{"formula": "orthorhombic sodium copper sulfide (Na₃Cu₄S₄)", "sg": "Pbam, #55", "case": "r²SCAN meta-GGA geometry, axes labelled b, a, c from longest to shortest", "xc": "LAK + Boltzmann transport with a constant relaxation time", "remark": "the same calculation in r2SCAN missed its lab check on Hall coefficients for a constant mean free path; the mean Hall coefficient's sign depends on the scattering that is assumed; so anisotropic that a polycrystal's value can lie far from the mean; numerically unsure, as it hardly conducts in one direction", "ordinary Hall effect (OHE) coefficient in a weak a-axis magnetic field at 295 K (negative for electrons) [×10⁻¹⁰ m³/C]": -0.154, "normal Hall coefficient at 295 K (low field along b, negative for n-type conduction) [×10⁻¹⁰ m³/C]": -4.61, "ordinary Hall resistivity per unit field ρH/B at 295 K for weak B along c (negative for electron-like conduction) [×10⁻¹⁰ m³/C]": 51.8, "ordinary RH at 295 K (low-field limit, directional average, negative if electron-like) [×10⁻¹⁰ m³/C]": 15.7}
{"formula": "beta1-NiZn", "sg": "P4/mmm, #123", "case": "r2SCAN-relaxed structure", "xc": "r2SCAN + Boltzmann transport with a constant mean free path", "remark": "this method missed its lab check; the bands' parts of the mean Hall coefficient nearly cancel, so unequal scattering could change even its sign; so anisotropic that a polycrystal's value can lie far from the mean", "ordinary Hall effect (OHE) coefficient in a weak a-axis magnetic field at 295 K (negative for electrons) [×10⁻¹⁰ m³/C]": -0.283, "ordinary Hall resistivity per unit field ρH/B at 295 K for weak B along c (negative for electron-like conduction) [×10⁻¹⁰ m³/C]": 1.09, "ordinary RH at 295 K (low-field limit, directional average, negative if electron-like) [×10⁻¹⁰ m³/C]": 0.175}
{"formula": "AlB2-type CaGa2", "sg": "P6/mmm", "case": "r2SCAN structure", "xc": "PBEsol + Boltzmann transport with a constant mean free path", "remark": "the same calculation in r2SCAN missed its lab check; the lattice has imaginary phonons at 295 K in one or more functionals; a component's sign depends on the scattering that is assumed", "ordinary Hall effect (OHE) coefficient in a weak a-axis magnetic field at 295 K (negative for electrons) [×10⁻¹⁰ m³/C]": 0.019, "ordinary Hall resistivity per unit field ρH/B at 295 K for weak B along c (negative for electron-like conduction) [×10⁻¹⁰ m³/C]": 8.28, "ordinary RH at 295 K (low-field limit, directional average, negative if electron-like) [×10⁻¹⁰ m³/C]": 2.77}
{"formula": "tetragonal intermetallic CaGa₂Al₂", "sg": "I4/mmm, #139", "case": "r2SCAN-relaxed structure", "xc": "LAK + Boltzmann transport with a constant mean free path", "remark": "the same calculation in r2SCAN missed its lab check; the mean Hall coefficient's sign depends on the scattering that is assumed; so anisotropic that a polycrystal's value can lie far from the mean", "ordinary Hall effect (OHE) coefficient in a weak a-axis magnetic field at 295 K (negative for electrons) [×10⁻¹⁰ m³/C]": 1.34, "ordinary Hall resistivity per unit field ρH/B at 295 K for weak B along c (negative for electron-like conduction) [×10⁻¹⁰ m³/C]": -2.59, "ordinary RH at 295 K (low-field limit, directional average, negative if electron-like) [×10⁻¹⁰ m³/C]": 0.032}
{"formula": "Li2PdSb", "sg": "F-43m", "case": "r2SCAN structure", "xc": "r2SCAN with spin–orbit coupling + Boltzmann transport with a constant relaxation time", "remark": "the same calculation in r2SCAN missed its lab check on Hall coefficients for a constant mean free path", "ordinary Hall coefficient for ωcτ ≪ 1 at 295 K (RH < 0 for electrons) [×10⁻¹⁰ m³/C]": 2.20}
{"formula": "γ-HTi", "sg": "P4₂/mmc, #131", "case": "r2SCAN-relaxed structure", "xc": "HSE06 + Boltzmann transport with a constant mean free path", "remark": "the same calculation in r2SCAN missed its lab check; the lattice has imaginary phonons at 295 K in one or more functionals; a component's sign depends on the scattering that is assumed; so anisotropic that a polycrystal's value can lie far from the mean", "ordinary Hall effect (OHE) coefficient in a weak a-axis magnetic field at 295 K (negative for electrons) [×10⁻¹⁰ m³/C]": 1.30, "ordinary Hall resistivity per unit field ρH/B at 295 K for weak B along c (negative for electron-like conduction) [×10⁻¹⁰ m³/C]": 5.77, "ordinary RH at 295 K (low-field limit, directional average, negative if electron-like) [×10⁻¹⁰ m³/C]": 2.79}
{"formula": "trigonal intermetallic Ni₂In₃", "sg": "P-3m1, #164", "case": "r2SCAN-relaxed structure", "xc": "LAK + Boltzmann transport with a constant mean free path", "remark": "the same calculation in r2SCAN missed its lab check", "ordinary Hall effect (OHE) coefficient in a weak a-axis magnetic field at 295 K (negative for electrons) [×10⁻¹⁰ m³/C]": 2.01, "ordinary Hall resistivity per unit field ρH/B at 295 K for weak B along c (negative for electron-like conduction) [×10⁻¹⁰ m³/C]": 3.61, "ordinary RH at 295 K (low-field limit, directional average, negative if electron-like) [×10⁻¹⁰ m³/C]": 2.54}
{"formula": "LiPtAl2", "sg": "Fm-3m", "xc": "r2SCAN + Boltzmann transport with electron-phonon scattering", "remark": "this method missed its lab check on Hall coefficients for a constant mean free path", "ordinary Hall coefficient for ωcτ ≪ 1 at 295 K (RH < 0 for electrons) [×10⁻¹⁰ m³/C]": 1.90, "phonon-limited Hall mobility μH at 295 K [cm2/V·s]": 30}
{"formula": "SrIn2", "sg": "P63/mmc", "case": "r2SCAN structure", "xc": "PBEsol + Boltzmann transport with a constant mean free path", "remark": "the same calculation in r2SCAN missed its lab check; the mean Hall coefficient's sign depends on the scattering that is assumed; may not be converged; so anisotropic that a polycrystal's value can lie far from the mean", "ordinary Hall effect (OHE) coefficient in a weak a-axis magnetic field at 295 K (negative for electrons) [×10⁻¹⁰ m³/C]": -29.8, "ordinary Hall resistivity per unit field ρH/B at 295 K for weak B along c (negative for electron-like conduction) [×10⁻¹⁰ m³/C]": -33.9, "ordinary RH at 295 K (low-field limit, directional average, negative if electron-like) [×10⁻¹⁰ m³/C]": -31.1}
{"formula": "tetragonal rubidium silver selenide (RbAg₅Se₃)", "sg": "P4/nbm, #125", "case": "r2SCAN-relaxed structure", "xc": "r2SCAN with spin–orbit coupling + Boltzmann transport with a constant mean free path", "remark": "the same calculation in r2SCAN missed its lab check; its Fermi surface is small, so slight doping could change this greatly; a component's sign depends on the scattering that is assumed; so anisotropic that a polycrystal's value can lie far from the mean", "ordinary Hall effect (OHE) coefficient in a weak a-axis magnetic field at 295 K (negative for electrons) [×10⁻¹⁰ m³/C]": -218, "ordinary Hall resistivity per unit field ρH/B at 295 K for weak B along c (negative for electron-like conduction) [×10⁻¹⁰ m³/C]": 10.7, "ordinary RH at 295 K (low-field limit, directional average, negative if electron-like) [×10⁻¹⁰ m³/C]": -142}
{"formula": "hexagonal intermetallic LaMgGa", "sg": "P-62m, #189", "case": "r2SCAN-relaxed structure", "xc": "LAK + Boltzmann transport with a constant relaxation time", "remark": "the same calculation in r2SCAN missed its lab check on Hall coefficients for a constant mean free path; so anisotropic that a polycrystal's value can lie far from the mean", "ordinary Hall effect (OHE) coefficient in a weak a-axis magnetic field at 295 K (negative for electrons) [×10⁻¹⁰ m³/C]": -119, "ordinary Hall resistivity per unit field ρH/B at 295 K for weak B along c (negative for electron-like conduction) [×10⁻¹⁰ m³/C]": 201, "ordinary RH at 295 K (low-field limit, directional average, negative if electron-like) [×10⁻¹⁰ m³/C]": -12.7}
{"formula": "orthorhombic K", "sg": "Cmcm, #63", "case": "r2SCAN-optimized geometry with lattice parameters a < b < c", "xc": "LAK + Boltzmann transport with a constant mean free path", "remark": "the same calculation in r2SCAN missed its lab check; in the main functional it relaxed into a higher symmetry", "ordinary Hall effect (OHE) coefficient in a weak a-axis magnetic field at 295 K (negative for electrons) [×10⁻¹⁰ m³/C]": -4.88, "normal Hall coefficient at 295 K (low field along b, negative for n-type conduction) [×10⁻¹⁰ m³/C]": -4.86, "ordinary Hall resistivity per unit field ρH/B at 295 K for weak B along c (negative for electron-like conduction) [×10⁻¹⁰ m³/C]": -4.80, "ordinary RH at 295 K (low-field limit, directional average, negative if electron-like) [×10⁻¹⁰ m³/C]": -4.85}
{"formula": "A7 P", "sg": "R-3m, #166", "case": "r2SCAN-relaxed structure", "xc": "r2SCAN + Boltzmann transport with a constant relaxation time", "remark": "this method missed its lab check on Hall coefficients for a constant mean free path; without dispersion, so weakly bound layers or chains may lie too far apart; the mean Hall coefficient's sign depends on the scattering that is assumed", "ordinary Hall effect (OHE) coefficient in a weak a-axis magnetic field at 295 K (negative for electrons) [×10⁻¹⁰ m³/C]": 25.3, "ordinary Hall resistivity per unit field ρH/B at 295 K for weak B along c (negative for electron-like conduction) [×10⁻¹⁰ m³/C]": 6.96, "ordinary RH at 295 K (low-field limit, directional average, negative if electron-like) [×10⁻¹⁰ m³/C]": 19.2}
{"formula": "LaNiSn", "sg": "Pnma", "case": "r2SCAN structure, axes b < c < a", "xc": "r2SCAN + Boltzmann transport with a constant mean free path", "remark": "this method missed its lab check; the bands' parts of the mean Hall coefficient nearly cancel, so unequal scattering could change even its sign", "ordinary Hall effect (OHE) coefficient in a weak a-axis magnetic field at 295 K (negative for electrons) [×10⁻¹⁰ m³/C]": 4.91, "normal Hall coefficient at 295 K (low field along b, negative for n-type conduction) [×10⁻¹⁰ m³/C]": 3.34, "ordinary Hall resistivity per unit field ρH/B at 295 K for weak B along c (negative for electron-like conduction) [×10⁻¹⁰ m³/C]": 0.508, "ordinary RH at 295 K (low-field limit, directional average, negative if electron-like) [×10⁻¹⁰ m³/C]": 2.92}
{"formula": "hexagonal zirconium tin boride (Zr₅Sn₃B)", "sg": "P6₃/mcm, #193", "case": "r2SCAN-relaxed structure", "xc": "r2SCAN + Boltzmann transport with a constant relaxation time", "remark": "this method missed its lab check on Hall coefficients for a constant mean free path; the mean Hall coefficient's sign depends on the scattering that is assumed; so anisotropic that a polycrystal's value can lie far from the mean", "ordinary Hall effect (OHE) coefficient in a weak a-axis magnetic field at 295 K (negative for electrons) [×10⁻¹⁰ m³/C]": 1.62, "ordinary Hall resistivity per unit field ρH/B at 295 K for weak B along c (negative for electron-like conduction) [×10⁻¹⁰ m³/C]": 0.335, "ordinary RH at 295 K (low-field limit, directional average, negative if electron-like) [×10⁻¹⁰ m³/C]": 1.19}
{"formula": "rhombohedral strontium nickel boride (SrNi₁₂B₆)", "sg": "R-3m, #166", "case": "r2SCAN-relaxed structure", "xc": "r2SCAN with spin–orbit coupling + Boltzmann transport with a constant mean free path", "remark": "the same calculation in r2SCAN missed its lab check", "ordinary Hall effect (OHE) coefficient in a weak a-axis magnetic field at 295 K (negative for electrons) [×10⁻¹⁰ m³/C]": -1.26, "ordinary Hall resistivity per unit field ρH/B at 295 K for weak B along c (negative for electron-like conduction) [×10⁻¹⁰ m³/C]": -0.279, "ordinary RH at 295 K (low-field limit, directional average, negative if electron-like) [×10⁻¹⁰ m³/C]": -0.934}
{"formula": "cubic Pb", "sg": "Fm-3m, #225", "case": "r2SCAN-relaxed structure", "xc": "HSE06 + Boltzmann transport with a constant mean free path", "remark": "the same calculation in r2SCAN missed its lab check; the mean Hall coefficient's sign depends on the scattering that is assumed", "ordinary Hall coefficient for ωcτ ≪ 1 at 295 K (RH < 0 for electrons) [×10⁻¹⁰ m³/C]": -0.299}
{"formula": "Zr5Sb3Se", "sg": "P63/mcm", "case": "r2SCAN structure", "xc": "PBEsol + Boltzmann transport with a constant mean free path", "remark": "the same calculation in r2SCAN missed its lab check", "ordinary Hall effect (OHE) coefficient in a weak a-axis magnetic field at 295 K (negative for electrons) [×10⁻¹⁰ m³/C]": 0.611, "ordinary Hall resistivity per unit field ρH/B at 295 K for weak B along c (negative for electron-like conduction) [×10⁻¹⁰ m³/C]": 7.97, "ordinary RH at 295 K (low-field limit, directional average, negative if electron-like) [×10⁻¹⁰ m³/C]": 3.07}
{"formula": "tetragonal OPd", "case": "r2SCAN-relaxed structure", "xc": "r2SCAN with spin–orbit coupling + Boltzmann transport with a constant relaxation time", "remark": "the same calculation in r2SCAN missed its lab check on Hall coefficients for a constant mean free path; it has a gap, or nearly one, in some functional, so may be no metal; the mean Hall coefficient's sign depends on the scattering that is assumed", "ordinary Hall effect (OHE) coefficient in a weak a-axis magnetic field at 295 K (negative for electrons) [×10⁻¹⁰ m³/C]": -24.7, "ordinary Hall resistivity per unit field ρH/B at 295 K for weak B along c (negative for electron-like conduction) [×10⁻¹⁰ m³/C]": 12.2, "ordinary RH at 295 K (low-field limit, directional average, negative if electron-like) [×10⁻¹⁰ m³/C]": -12.4}
{"formula": "hexagonal lithium copper arsenide (Li₂CuAs)", "sg": "P6₃/mmc, #194", "case": "r2SCAN-relaxed structure", "xc": "r2SCAN with spin–orbit coupling + Boltzmann transport with a constant relaxation time", "remark": "the same calculation in r2SCAN missed its lab check on Hall coefficients for a constant mean free path; so anisotropic that a polycrystal's value can lie far from the mean", "ordinary Hall effect (OHE) coefficient in a weak a-axis magnetic field at 295 K (negative for electrons) [×10⁻¹⁰ m³/C]": -50.0, "ordinary Hall resistivity per unit field ρH/B at 295 K for weak B along c (negative for electron-like conduction) [×10⁻¹⁰ m³/C]": 18.2, "ordinary RH at 295 K (low-field limit, directional average, negative if electron-like) [×10⁻¹⁰ m³/C]": -27.3}
{"formula": "cubic intermetallic Li₂PtGa", "sg": "F-43m, #216", "case": "r2SCAN-relaxed structure", "xc": "r2SCAN + Boltzmann transport with a constant mean free path", "remark": "this method missed its lab check; the mean Hall coefficient's sign depends on the scattering that is assumed; the bands' parts of the mean Hall coefficient nearly cancel, so unequal scattering could change even its sign", "ordinary Hall coefficient for ωcτ ≪ 1 at 295 K (RH < 0 for electrons) [×10⁻¹⁰ m³/C]": -0.272}
{"formula": "orthorhombic calcium thallium nitride (Ca₇Tl₃N₂)", "sg": "Cmmm, #65", "case": "r²SCAN meta-GGA geometry, axes labelled b, a, c from longest to shortest", "xc": "r2SCAN + Boltzmann transport with a constant relaxation time", "remark": "this method missed its lab check on Hall coefficients for a constant mean free path; a component's sign depends on the scattering that is assumed; may not be converged; so anisotropic that a polycrystal's value can lie far from the mean", "ordinary Hall effect (OHE) coefficient in a weak a-axis magnetic field at 295 K (negative for electrons) [×10⁻¹⁰ m³/C]": 1.47, "normal Hall coefficient at 295 K (low field along b, negative for n-type conduction) [×10⁻¹⁰ m³/C]": 1.54, "ordinary Hall resistivity per unit field ρH/B at 295 K for weak B along c (negative for electron-like conduction) [×10⁻¹⁰ m³/C]": 10.7, "ordinary RH at 295 K (low-field limit, directional average, negative if electron-like) [×10⁻¹⁰ m³/C]": 4.56}
{"formula": "orthorhombic intermetallic YNiGa₄", "sg": "Cmcm, #63", "case": "r2SCAN-relaxed structure, a < c < b", "xc": "r2SCAN with spin–orbit coupling + Boltzmann transport with a constant mean free path", "remark": "the same calculation in r2SCAN missed its lab check", "ordinary Hall effect (OHE) coefficient in a weak a-axis magnetic field at 295 K (negative for electrons) [×10⁻¹⁰ m³/C]": -0.068, "normal Hall coefficient at 295 K (low field along b, negative for n-type conduction) [×10⁻¹⁰ m³/C]": 2.84, "ordinary Hall resistivity per unit field ρH/B at 295 K for weak B along c (negative for electron-like conduction) [×10⁻¹⁰ m³/C]": 3.41, "ordinary RH at 295 K (low-field limit, directional average, negative if electron-like) [×10⁻¹⁰ m³/C]": 2.06}
{"formula": "Heusler LuCu2In", "sg": "Fm-3m", "case": "r2SCAN structure", "xc": "HSE06 + Boltzmann transport with a constant mean free path", "remark": "the same calculation in r2SCAN missed its lab check; the mean Hall coefficient's sign depends on the scattering that is assumed", "ordinary Hall coefficient for ωcτ ≪ 1 at 295 K (RH < 0 for electrons) [×10⁻¹⁰ m³/C]": -0.145}
{"formula": "ZrBi2", "sg": "Pnnm", "case": "r2SCAN structure, axes c < a < b", "xc": "r2SCAN with spin–orbit coupling + Boltzmann transport with a constant relaxation time", "remark": "the same calculation in r2SCAN missed its lab check on Hall coefficients for a constant mean free path; without dispersion, so weakly bound layers or chains may lie too far apart; the mean Hall coefficient's sign depends on the scattering that is assumed; so anisotropic that a polycrystal's value can lie far from the mean", "ordinary Hall effect (OHE) coefficient in a weak a-axis magnetic field at 295 K (negative for electrons) [×10⁻¹⁰ m³/C]": -0.633, "normal Hall coefficient at 295 K (low field along b, negative for n-type conduction) [×10⁻¹⁰ m³/C]": -58.3, "ordinary Hall resistivity per unit field ρH/B at 295 K for weak B along c (negative for electron-like conduction) [×10⁻¹⁰ m³/C]": -75.7, "ordinary RH at 295 K (low-field limit, directional average, negative if electron-like) [×10⁻¹⁰ m³/C]": -44.9}
{"formula": "tetragonal intermetallic Y₂MgCu₂", "sg": "P4/mbm, #127", "case": "r2SCAN-relaxed structure", "xc": "r2SCAN with spin–orbit coupling + Boltzmann transport with a constant mean free path", "remark": "the same calculation in r2SCAN missed its lab check; the mean Hall coefficient's sign depends on the scattering that is assumed", "ordinary Hall effect (OHE) coefficient in a weak a-axis magnetic field at 295 K (negative for electrons) [×10⁻¹⁰ m³/C]": -0.293, "ordinary Hall resistivity per unit field ρH/B at 295 K for weak B along c (negative for electron-like conduction) [×10⁻¹⁰ m³/C]": 0.404, "ordinary RH at 295 K (low-field limit, directional average, negative if electron-like) [×10⁻¹⁰ m³/C]": -0.061}
{"formula": "hexagonal intermetallic Mg₃Hg", "sg": "P6₃/mmc, #194", "case": "r2SCAN-relaxed structure", "xc": "PBEsol + Boltzmann transport with a constant relaxation time", "remark": "the same calculation in r2SCAN missed its lab check on Hall coefficients for a constant mean free path; a component's sign depends on the scattering that is assumed", "ordinary Hall effect (OHE) coefficient in a weak a-axis magnetic field at 295 K (negative for electrons) [×10⁻¹⁰ m³/C]": -3.21, "ordinary Hall resistivity per unit field ρH/B at 295 K for weak B along c (negative for electron-like conduction) [×10⁻¹⁰ m³/C]": 1.70, "ordinary RH at 295 K (low-field limit, directional average, negative if electron-like) [×10⁻¹⁰ m³/C]": -1.57}
{"formula": "K3Hg11", "sg": "Immm", "case": "r2SCAN structure, axes a < b < c", "xc": "LAK + Boltzmann transport with a constant mean free path", "remark": "the same calculation in r2SCAN missed its lab check; the mean Hall coefficient's sign depends on the scattering that is assumed", "ordinary Hall effect (OHE) coefficient in a weak a-axis magnetic field at 295 K (negative for electrons) [×10⁻¹⁰ m³/C]": -5.16, "normal Hall coefficient at 295 K (low field along b, negative for n-type conduction) [×10⁻¹⁰ m³/C]": 6.48, "ordinary Hall resistivity per unit field ρH/B at 295 K for weak B along c (negative for electron-like conduction) [×10⁻¹⁰ m³/C]": -4.93, "ordinary RH at 295 K (low-field limit, directional average, negative if electron-like) [×10⁻¹⁰ m³/C]": -1.20}
{"formula": "Pt3Bi2Se2", "sg": "I213", "case": "r2SCAN structure", "xc": "PBEsol + Boltzmann transport with a constant mean free path", "remark": "the same calculation in r2SCAN missed its lab check", "ordinary Hall coefficient for ωcτ ≪ 1 at 295 K (RH < 0 for electrons) [×10⁻¹⁰ m³/C]": 2.31}
{"formula": "orthorhombic molybdenum cobalt boride (MoCo₂B₄)", "sg": "Immm, #71", "case": "r2SCAN-optimized geometry with lattice parameters a < b < c", "xc": "HSE06 + Boltzmann transport with a constant mean free path", "remark": "the same calculation in r2SCAN missed its lab check; a component's sign depends on the scattering that is assumed", "ordinary Hall effect (OHE) coefficient in a weak a-axis magnetic field at 295 K (negative for electrons) [×10⁻¹⁰ m³/C]": -1.23, "normal Hall coefficient at 295 K (low field along b, negative for n-type conduction) [×10⁻¹⁰ m³/C]": -2.33, "ordinary Hall resistivity per unit field ρH/B at 295 K for weak B along c (negative for electron-like conduction) [×10⁻¹⁰ m³/C]": -0.986, "ordinary RH at 295 K (low-field limit, directional average, negative if electron-like) [×10⁻¹⁰ m³/C]": -1.51}
{"formula": "CTi₂Tl MAX phase", "case": "r2SCAN-relaxed structure", "xc": "HSE06 + Boltzmann transport with a constant mean free path", "remark": "the same calculation in r2SCAN missed its lab check; so anisotropic that a polycrystal's value can lie far from the mean", "ordinary Hall effect (OHE) coefficient in a weak a-axis magnetic field at 295 K (negative for electrons) [×10⁻¹⁰ m³/C]": 1.19, "ordinary Hall resistivity per unit field ρH/B at 295 K for weak B along c (negative for electron-like conduction) [×10⁻¹⁰ m³/C]": 4.54, "ordinary RH at 295 K (low-field limit, directional average, negative if electron-like) [×10⁻¹⁰ m³/C]": 2.30}
{"formula": "RuSb", "sg": "Pnma", "case": "r2SCAN structure, axes b < a < c", "xc": "r2SCAN + Boltzmann transport with a constant mean free path", "remark": "this method missed its lab check; a component's sign depends on the scattering that is assumed", "ordinary Hall effect (OHE) coefficient in a weak a-axis magnetic field at 295 K (negative for electrons) [×10⁻¹⁰ m³/C]": 2.46, "normal Hall coefficient at 295 K (low field along b, negative for n-type conduction) [×10⁻¹⁰ m³/C]": 0.747, "ordinary Hall resistivity per unit field ρH/B at 295 K for weak B along c (negative for electron-like conduction) [×10⁻¹⁰ m³/C]": 1.59, "ordinary RH at 295 K (low-field limit, directional average, negative if electron-like) [×10⁻¹⁰ m³/C]": 1.60}